Computed values

Task: estimate the r2SCAN result for a neutral S-on-Se antisite in Pb4SSeTe2 [Pm] (32-atom cell).
Answer: mean outward relaxation of the nearest neighbours around the defect -0.070 Å and largest host-atom relaxation distance 0.095 Å

Q: What does MS0 give for a Na substitutional on Hf in Hf2Ge [I4/mcm] (on 1 of 16 sublattice sites)?
A: The electronic DOS in a window of about ±0.4 eV centered on the Fermi energy is 0.593 states/eV per atom.

Q: What does PBEsol give for a neutral vacancy on the As sublattice in SnAs [I4mm] (calculated in a cell of 32 atoms)?
A: The electronic DOS in a window of about ±0.4 eV centered on the Fermi energy is 0.357 states/eV per atom.

Task: estimate the PBEsol result for TaIrZn2(100) [I-4m2] (8.3 Å slab).
Answer: calculated E_gap 0.00 eV

Task: estimate the MACE-MPA-0 (machine-learned potential) result for a neutral Pt antisite on the Ge site (site 1 of 3) in Sr2PtZn3Ge4 [P-4m2] (30 atoms per supercell, pure elements as reference).
Answer: E_form -0.88 eV

Q: What does r2SCAN give for CaY2HfAs4 [P2/m]?
A: The lattice parameter a is 6.973 Å, the unit-cell edge length b is 4.045 Å and the c-axis lattice parameter is 7.057 Å.

Q: What does rVV10 give for TiSnPtS6 [Cm]?
A: The hole effective mass (harmonic mean over directions) is 0.731 m0.

Task: estimate the HSE06 result for LaIrGe(001) [P213] (6.5 Å slab).
Answer: electronic DOS in a window of about ±0.2 eV centered on the Fermi energy 0.549 states/eV per atom

Q: What does r2SCAN give for Y2Sc4AsS5 [P1]?
A: The volume per atom is 19.4 Å³ per atom.

Q: What does r2SCAN give for the (110) surface of Nb3V [Fm-3m] (4.5 Å film)?
A: The average distance from each atom to its closest neighbor is 2.585 Å, the slab thickness d between the centres of the outermost atoms is 2.217 Å and the shortest interatomic distance is 2.546 Å.

Task: estimate the PBEsol result for F substituting for Cl (2-fold site) in H8CdCuO4Cl4 [P-1] (1 in 12).
Answer: total spin moment m_s of the cell 3 μB and maximum spin magnetic moment on a single atom 0.633 μB

Task: estimate the HSE06 result for Hf3ZrPd4Ge4 [Pm] (remark: doubtful: it includes the strain energy of another functional's geometry).
Answer: E_mix (ref. ZrPdGe and HfPdGe, both Pnma) -1.166 meV per atom

Q: What does DSH give for a W substitutional on Mo in YMoN3 [C2/c] (on 1 of 8 sublattice sites)?
A: The calculated maximum bandgap in the neighbourhood of the Fermi energy is 3.360 eV and the calculated electronic gap between occupied and empty levels is 3.360 eV.

Experimentally, Fe3Ga (Fm-3m) has an ordered moment of 2.18 μB (for Fe, 298 K, site D).
Q: What does LDA give for D019 Fe3Ga [P63/mmc]?
A: The electronic DOS in a window of about ±0.4 eV centered on the Fermi energy is 0.948 states/eV per atom, the spin polarisation of the electronic states near the Fermi level is -7.65 % and the maximum spin magnetic moment on a single atom is 2.123 μB.

Task: estimate the PET-OMat-S (machine-learned potential) result for La3Ni4In2 [C2/m].
Answer: Hill-averaged shear modulus G_H 19.16 GPa, Young's modulus E in the Hill approximation 52.81 GPa, max. Γ phonon freq. (computed cell) 207.7 1/cm, Hill-averaged Poisson ratio 0.378, longitudinal sound speed in the polycrystalline material 3.603 km s⁻¹ and v_t (polycrystal) 1.594 km s⁻¹

Task: estimate the PBEsol result for substitutional Sn in W [Im-3m] (on 1 of 54 sublattice sites) (remark: doubtful).
Answer: electronic DOS in a window of about ±0.4 eV centered on the Fermi energy 0.536 states/eV per atom

Task: estimate the r2SCAN result for the (11-20) surface of ScAgGa [P63/mmc] (6.7 Å film).
Answer: calculated E_gap 0.00 eV

Q: What does LDA give for a Hg substitutional on Cd (site 1 of 4) in Mg3Cd4Se2Te5 [P1] (on 1 of 8 sublattice sites)?
A: The calculated maximum bandgap in the neighbourhood of the Fermi energy is 0.850 eV and the calculated electronic gap between occupied and empty levels is 0.850 eV.

Q: What does r2SCAN give for PdCo3SiGe3(010) [Cm] (3.6 Å slab)?
A: The calculated E_gap is 0.00 eV.

Task: estimate the HISS result for KMoPO5Cl(100) [P4/nmm] (6.4 Å slab).
Answer: electron affinity (EA) 2.97 eV

Q: What does r2SCAN give for Hg2ZnTe3 [I-4m2]?
A: The lattice parameter a is 4.522 Å and the c-axis lattice parameter is 19.39 Å.

Task: estimate the HISS result for the (001) surface of Sc3Se2S [Immm] (22.8 Å film) (remark: doubtful: it includes the strain energy of another functional's geometry).
Answer: surface energy per unit area 0.70 J/m^2

Q: What does r2SCAN give for AgHg2AlSe4(100) [I-42m] (15.0 Å slab)?
A: The electron affinity (EA) is 5.12 eV.

Task: estimate the rVV10 result for Ta5CdS12 [P-62m] (two dopants in close proximity) (remark: doubtful: the cells may differ in a second way, such as a distortion that only some of them made, so their differences needn't come from the stated change).
Answer: pairwise interaction energy ΔE_int (positive = repulsive) 0.433 eV

Task: estimate the HSE06 result for Zr4PtCu(100) [I422] (6.6 Å slab) (remark: doubtful: it includes the strain energy of another functional's geometry).
Answer: surface energy per unit area 1.85 J/m^2

Task: estimate the SevenNet-0 (machine-learned potential) result for La4AlInO [I4mm].
Answer: v_t (polycrystal) 1.342 km s⁻¹ and θ_D from elastic constants 146.0 K

Task: estimate the SevenNet-l3i5 (machine-learned potential) result for PtNi8(110) [I4/mmm] (10.6 Å slab).
Answer: surface energy per unit area 2.39 J/m^2

Q: What does HSE06 give for Ga substituting for In in InAl6Sb7 [R3m] (1 in 4)?
A: The ΔE_sub is -0.18 eV.

Task: estimate the optPBE-vdW result for YNi4GaAl2(11-20) [R-3m] (10.0 Å slab).
Answer: electronic DOS in a window of about ±0.2 eV centered on the Fermi energy 0.581 states/eV per atom

Task: estimate the PET-OMAD-S (machine-learned potential) result for Hf2NbC3 [I4/mmm].
Answer: formation energy from the elements -0.91 eV/atom

Task: estimate the optB88-vdW result for a Ru substitutional on In in blue gold (AuIn2) (doped with 12.5% ruthenium) (remark: doubtful).
Answer: total spin moment m_s of the cell 1.47 μB

Q: What does HSE06 give for Sr2AuAl(11-20) [R3m] (9.0 Å slab)?
A: The electronic DOS in a window of about ±0.2 eV centered on the Fermi energy is 0.726 states/eV per atom.